a-InGaZnO4 (low density, 5.53 g/cc), O atom (neighbours In at 2.11 Å (which has 6 O), In at 2.16 Å (6 O), In at 2.17 Å (6 O), In at 2.21 Å (6 O)), defect-free quenched configuration #6, spectral broadening 1 eV, measured ZnO peak used as the energy calibration standard / r2SCAN with half a core hole (remark: not checked against measurements; a learned potential made the glass) / O K-edge absorption intensity at the top of peak 1 of 2 (as a cross section): 1.03 Mb / absolute height of the 2nd of 2 peaks in the oxygen K-edge absorption spectrum: 1.01 Mb
In-Ga-Zn oxide (amorphous, 4:1:1 metal atomic ratio), mean spectrum of 56 random O atoms, 1 eV-broadened spectrum of the pristine material, energy-calibrated to the exp. ZnO peak / r2SCAN with half a core hole (remark: not checked against measurements; a learned potential made the glass) / O K-edge absorption intensity at the top of peak 1 of 2 (as a cross section): 0.92 Mb / absolute height of the 2nd of 2 peaks in the oxygen K-edge absorption spectrum: 0.90 Mb